Calculated properties

With RPBE//rev-vdW-DF2, we obtain for atomic H on C₂H₅-precovered Ru(0001) (3.9 C₂H₅/nm²) (simulation cell of 1.02 nm² in the surface plane) (remark: the same calculation in rev-vdW-DF2 missed its lab check on clean surfaces) a formation energy (against H2(g)) of -0.41 eV and a change in adsorption energy from the clean surface (positive if weaker) of 0.06 eV. With RPBE ΔSCF on r2SCAN+rVV10 geometries, we obtain for an O atom (bonded to H and C, and to Al of the surface) of intact adsorbed EtOH on bare Al(111) slab (adsorption density 0.91 nm⁻²) (remark: its lab check passed, but had no case like this) a core-level O 1s binding energy (from the Fermi level, calibrated to one measured line) of 534.04 eV. Calculations on the gas-phase reaction Ti(C5Me5)(OMe)3 + SiH4 → Ti(C5Me5)H(OMe)2 + SiH3(OMe) with PBE0-D3(BJ) (remark: not checked against measurements) yield a reaction enthalpy at 298 K of 46.7 kJ/mol and a reaction entropy at 298 K and 1 bar of 33 J/(mol K). Calculations on the reaction BH3(g) + H* → BH2* + H2(g) (exchange with a surface group; the two bonds swap partners) at a surface Si atom on hydrogen-terminated Si(001)-2×1 surface, in-plane strain +3.0% (positive = tensile) (2.51 nm² slab cell) with ωB97M-V//r2SCAN+rVV10 with a CCSD(T) cluster correction (remark: not checked against measurements) yield an adsorption energy before reaction (negative if bound) of -0.62 eV, a reaction energy (from the separated reactants to the separated products) of 0.05 eV, a reaction energy (from the separated reactants to the adsorbed products, before desorption) of -0.01 eV and a desorption energy of the gaseous product of 0.06 eV. With LAK on r2SCAN geometries, we obtain for an O atom (bonded to 2 In and 2 Ga; 3.24 Å from the defect) at an O vacancy (charge +2; the missing O was bonded to 2 In, 1 Ga and 1 Zn; nearest metals Zn at 1.9 Å, Ga at 2.0 Å, In at 2.4 Å, In at 2.6 Å and Ga at 3.3 Å) in amorphous indium gallium zinc oxide with an atomic ratio of In:Ga:Zn = 2:1:2 (remark: such values missed their lab check; a learned potential made the glass) a quadrupole coupling C_Q of ¹⁷O of 1.96 MHz. Calculations on (cyclopentadienyl)tris(dimethylamido)hafnium adsorbed on a full inhibitor layer of isopropanol (bound by iPrOH + OH* → C3H7O* + H2O; 5.0 per nm²), less one molecule per cell, on amorphous HfO2 with 6.7 OH per nm² (1.19 nm² cell) with ωB97M-V//r2SCAN+rVV10 (remark: not checked against measurements; one patch of a glass that a learned potential made) yield a molecular adsorption energy (negative if bound) of -0.81 eV. Calculations on dissociative attachment of an electron to an isolated GaH₃(py) molecule to give GaH₂(py) and an atomic hydrogen anion (py: pyridine) with PBE0-D3(BJ)//ωB97X-D3(BJ) (remark: not checked against measurements) yield a thermochemical threshold energy at 0 K of 2.63 eV. Calculations on SiH₃(NiPr₂) on pristine cubic (bixbyite) Y₂O₃(111) (molecular adsorbate, areal density 0.52 nm⁻²) with ωB97M-V//r2SCAN+rVV10 (remark: not checked against measurements) yield an adsorption energy (negative if bound) of -1.86 eV. Calculations on the aqueous equilibrium [VF6]⁻ + F⁻ ⇌ [VF7]²⁻ with r2SCAN-D4/SMD//B3LYP-D4 with 12 explicit outer waters (remark: the same calculation in ωB97M-V/SMD missed its lab check; the method's mean absolute error on like measurements is 1.9 log units) yield a log10 of the binding constant at 25 °C of -13.7. Calculations on a N atom occupying an O lattice site (N_O) in theta-Al₂O₃ (most favourable atomic arrangement for each defect charge) with HSE06 hybrid DFT (remark: not checked against measurements) yield a relaxation volume (charge -1, Fermi level at the valence band top) of 3.6 Å³, a relaxation volume (charge -1, Fermi level at the conduction band bottom) of -3.7 Å³, a slope of the formation energy with tensile biaxial strain in the (001) plane (charge -1, Fermi level at the valence band top) of -79 meV/% and a slope of the formation energy with tensile strain under uniaxial stress along [100] (charge -1, Fermi level at the valence band top) of -29 meV/%. With PBEsol (partly with r2SCAN force constants) + T-matrix and Boltzmann transport, we obtain for a Pt atom occupying an Al lattice site (Pt_Al) in AlN (charge state 0, 3 unpaired spins, defect concentration 1e20 cm⁻³) (remark: the same calculation in r2SCAN missed its lab check; leaves out scattering by the defect's spin or reorientation) a lattice thermal conductivity at 300 K (perpendicular to c) of 109 W/(m K) and a lattice thermal conductivity at 300 K (along c) of 119 W/(m K). Calculations on the gas-phase electron-impact dissociative ionization Ir(NH₂)₃ + e⁻ → NH₂⁺ + Ir(NH₂)₂ + 2e⁻ with ωB97M-V//ωB97X-D3(BJ) (remark: not checked against measurements; includes a large, rough spin-orbit shift) yield a thermochemical threshold energy at 0 K of 14.43 eV. With harmonic transition-state theory on RPBE//rev-vdW-DF2, we obtain for CHCO* → CH* + CO* on Co(0001) a log10 of the forward rate constant in s⁻¹ (200 °C) of 9.6, a log10 of the forward rate constant in s⁻¹ (300 °C) of 10.3, a log10 of the forward rate constant in s⁻¹ (400 °C) of 10.7 and a log10 of the backward rate constant in s⁻¹ (300 °C, per site at unit coverages) of 4.7. Calculations on Hᵢ migration in InGaZnO₄ in P2/m, No. 10 (with its cations ordered, path: the lowest for long-range travel along one line, charge +1) with HSE06 hybrid DFT (remark: a rival form or path lies close; not checked against measurements) yield a migration volume (positive if pressure raises the barrier) of -0.2 Å³, a slope of the migration barrier with tensile biaxial strain in the (001) plane of 48 meV/% and a slope of the migration barrier with tensile strain under uniaxial stress along [100] of 25 meV/%. Calculations on one In atom on free-standing pristine graphene (where it lands) with r2SCAN+rVV10 (remark: the spin state depends on the k-mesh) yield a Hirshfeld moment of In of 0.00 μB and a net spin moment of 0 μB. With harmonic transition-state theory on r2SCAN+rVV10//rev-vdW-DF2, we obtain for the reaction RhCl(CO)2* + H* → Rh(CO)2* + HCl* on Rh(111) (remark: the same calculation in rev-vdW-DF2 missed its lab check on barriers; no saddle, and the path may rise further; the slab's lower magnetic state isn't used) a log10 of the forward rate constant in s⁻¹ (200 °C, per site at unit coverages) of -5.5, a log10 of the forward rate constant in s⁻¹ (300 °C, per site at unit coverages) of -1.8, a log10 of the forward rate constant in s⁻¹ (400 °C, per site at unit coverages) of 0.8 and a log10 of the backward rate constant in s⁻¹ (300 °C, per site at unit coverages) of 9.5. With r2SCAN+rVV10, we obtain for zirconium-doped wurtzite Al₀.₇₅Sc₀.₂₅N (6.25% of the cation sites) with 2.08% compensating cation vacancies ((0001) film, equibiaxial strain +3%, one SQS realization, cell contents Al₃₂Sc₁₂Zr₃N₄₈) a mean Bader charge of Al of 2.49 e, a mean Bader charge of Sc of 1.90 e, a mean Bader charge of Zr of 2.33 e and a mean Bader charge of N of -2.28 e. With DFT (PBEsol), we obtain for the band of the Si-O stretch of OH bonded to Si (mixed with the motion of the slab's own bonds; bend of OH bonded to Si; the lower in wavenumber of 2 such; one mode per cell) at the reacting site after the step O-H* + SiH3(NiPr2) → O-SiH3* + HNiPr2 on a-SiO₂ with 4.1 surface OH sites per nm² (lateral cell size 1.5 nm²) (remark: such values missed their lab check in r2SCAN+rVV10; one small patch, and a learned potential made the glass; the product may have lower forms) a harmonic wavenumber of 911 cm-1. With LAK on r2SCAN geometries, we obtain for a Zn atom (bonded to 4 O at 1.97 to 2.04 Å) in amorphous indium gallium zinc oxide with an atomic ratio of In:Ga:Zn = 3:1:2 (undefected host, quenched structure no. 3) (remark: such values missed their lab check; a learned potential made the glass) a quadrupole coupling C_Q of ⁶⁷Zn of 13.7 MHz. Calculations on the gas-phase reaction WO2HF → WO2 + HF with r2SCAN-D4//PBE0-D3(BJ) (remark: not checked against measurements; the saddle lies below the separated products; the program warned about an electronic state) yield an activation enthalpy at 298 K (one step) of 328.3 kJ/mol. With HSE06 hybrid DFT, we obtain for a S atom occupying a Ge lattice site (S_Ge) in GeSi₃ in P-4m2, No. 115 (atomically ordered alloy) a distance from the S atom to its nearest neighbour, Si (charge 0) of 2.38 Å and a displacement of the S atom from the lattice site (charge 0) of 0.03 Å. With ωB97M-V//ωB97X-D3(BJ), we obtain for dissociative electron attachment to gas-phase HfI₄ yielding HfI₃⁻ + I (remark: not checked against measurements; a ground state's spin is unsure; spin-contaminated) a thermochemical threshold energy at 0 K of 2.06 eV. Calculations on the reaction Hf(HCOO)3* + F* + HCOOH(g) → Hf(HCOO)4* + HF(g) at a top Hf atom (originally bonded to 6 F) on amorphous-phase HfF₄ (lateral cell area of 1.39 nm²) with rev-vdW-DF2//r2SCAN+rVV10 (remark: not checked against measurements; one site of one small amorphous model) yield a reaction energy of the ligand's uptake of 0.13 eV. With r2SCAN+rVV10 with PBEsol's Born charges and ε∞, we obtain for SrTiO₃ perovskite with 2 N on O sites and 1 oxygen vacancy per 8 f.u. (0 K clamped monodomain response, lowest-energy atomic arrangement found, zero-stress geometry in Pm, axes a_pc ≤ b_pc ≤ c_pc) (remark: this method missed its lab check; functionals disagree on whether it's polar; the cell is polar, so this may be a frozen ferroelectric's response; omits the quantum motion that keeps real SrTiO3 non-polar) a mean static permittivity of 187, a static permittivity along a of 162, a static permittivity along b of 271 and a static permittivity along c of 128. With B2GP-PLYP-D3(BJ)//ωB97X-D3(BJ), we obtain for the gas-phase dissociative ionization e⁻ + n-C6H14 → nPr⁺ (rearranged) + nPr + 2 e⁻ (parent molecule: hexane) (remark: this method's mean absolute error is over its lab check's limit) a thermochemical threshold energy at 0 K of 10.81 eV. With r2SCAN-D4//PBE0-D3(BJ), we obtain for the gas-phase reaction HfF4(PMe3) → HfF4 + PMe3 (remark: not checked against measurements) a bond dissociation enthalpy at 298 K of 87.0 kJ/mol. With ωB97M-V//ωB97X-D3(BJ), we obtain for the gas-phase dissociative ionization e⁻ + EtCHO → CH3CHCHO + H⁺ + 2 e⁻ (parent molecule: propanal) a thermochemical threshold energy at 0 K of 17.22 eV. With r2SCAN+rVV10, we obtain for MeOH adsorbed on fluorinated monoclinic ZrO2(-111), with 18.0 F per nm² (coverage 0.75 per nm², intact) (remark: not checked against measurements; the surface is metastable, as it has a lower form; a bond of the surface opens) an adsorption energy (negative if bound) of -1.28 eV. Calculations on gaseous BrF5 (name: bromine pentafluoride) with B2GP-PLYP-D3(BJ)//ωB97X-D3(BJ) (remark: not checked against measurements) yield a vertical ionization energy of 13.65 eV, an adiabatic ionization energy of 13.08 eV, a vertical electron affinity of 1.41 eV and an adiabatic electron affinity of 3.72 eV. With HSE06 ΔSCF, we obtain for a Ga atom (bonded to 3 N at 1.97 to 2.01 Å; 1.9 Å from the defect's centre; 5.9 Å into the Al0.25Ga0.75N from the interface at the Ga face (0001) of Al0.25Ga0.75N) at an N vacancy (charge 0; spin moment 1 μB; 6.1 Å into the Al0.25Ga0.75N from the interface at the N face (000-1) of Al0.25Ga0.75N) in a stack of Al₂O₃/Al₀.₂₅Ga₀.₇₅N(0001) interface (remark: atoms' shifts narrowly missed their lab check; one small model of the interface; the glass has partly ordered; the mean of any spin-split line) a core-level Ga 2p binding-energy shift (relative to the mean line inside the Al0.25Ga0.75N without the defect) of -0.40 eV. With CCSD(T)//ωB97X-D3(BJ), we obtain for H atom loss from gaseous HfH₃(SH) upon electron attachment, with rearrangement of the HfH₂(SH)⁻ fragment (remark: not checked against measurements) a thermochemical threshold energy at 0 K of -0.13 eV. With r2SCAN+rVV10, we obtain for atomic H adsorbed on bare Pd(111) (coverage 0.95 per nm²) (remark: this method missed its lab check) an adsorption energy (negative if bound) of -3.03 eV and an adsorption energy (against half a free H2 molecule) of -0.70 eV.